* orthorhombic-phase Hf0.5Zr0.5O2 with TiN(111) top and bottom electrodes and 5.6 O atoms added per nm², Hf atom (bonded to 1 H at 1.99 Å and 6 O at 2.04 to 2.39 Å; bonded to the added H; 2.7 Å into the orthorhombic Hf0.5Zr0.5O2 from the electrode's outer plane that the polarization points towards) at H on O's site (1.9 Å into the orthorhombic Hf0.5Zr0.5O2 from the electrode's outer plane that the polarization points towards) in a stack: r2SCAN (remark: one small model of the interface; the oxide has a head-to-head domain wall) Bader partial charge q of hafnium (ground state) 2.19 e, occupancy gain of the atom carrying the core hole (states within about ±1 eV of E_F) 0.57